First-principles data

compound & space group & functional & Debye temperature derived from elastic moduli [K] \\
\hline
InAlPSb & R3m & r²SCAN & 298.8 \\